Computed values

Calculations on La4SnPSe2 in No. 10 with r2SCAN+rVV10 yield a L* (CIELAB colour) of 61, an a* of 0.00, a yellowness (b*) of -4 and a C* value in CIELAB color space of 4.
With r2SCAN, we obtain for Ba2Au4Zn3In in No. 115 a L* (CIELAB colour) of 84, an a* of 1, a yellowness (b*) of -1 and a C* value in CIELAB color space of 2.
Calculations on La2Pd3ZnAs4 in No. 115 with r2SCAN yield a L* (CIELAB colour) of 74, an a* of -2, a yellowness (b*) of -1 and a C* value in CIELAB color space of 2.
Calculations on Sc4CCl6 in No. 55 with r2SCAN yield a L* (CIELAB colour) of 56, an a* of 1, a yellowness (b*) of 19 and a C* value in CIELAB color space of 20.
With r2SCAN, we obtain for Sr3Rh7B2 in No. 166 a L* (CIELAB colour) of 81, an a* of 1, a yellowness (b*) of 13 and a C* value in CIELAB color space of 13.
Calculations on TiRhAl in No. 189 with r2SCAN yield a L* (CIELAB colour) of 80, an a* of -6, a yellowness (b*) of 5 and a C* value in CIELAB color space of 8.
Calculations on Sc2MgAl in No. 225 with r2SCAN yield a L* (CIELAB colour) of 80, an a* of -3, a yellowness (b*) of 4 and a C* value in CIELAB color space of 5.
Calculations on Hf4PtGe in No. 124 with r2SCAN yield a L* (CIELAB colour) of 77, an a* of 0.00, a yellowness (b*) of 3 and a C* value in CIELAB color space of 3.
Calculations on K2NiF4-type Ba2RuO4 in No. 139 with r2SCAN yield a L* (CIELAB colour) of 52, an a* of -7, a yellowness (b*) of 0.00 and a C* value in CIELAB color space of 7.
With r2SCAN, we obtain for LaAgIn in No. 189 a L* (CIELAB colour) of 81, an a* of -1, a yellowness (b*) of 8 and a C* value in CIELAB color space of 8.
With r2SCAN, we obtain for Mg4ZrPt15 in P4/mmm a L* (CIELAB colour) of 84, an a* of -3, a yellowness (b*) of 1 and a C* value in CIELAB color space of 3.
Calculations on La2MgIn8 in No. 123 with r2SCAN yield a L* (CIELAB colour) of 88, an a* of -1, a yellowness (b*) of 5 and a C* value in CIELAB color space of 5.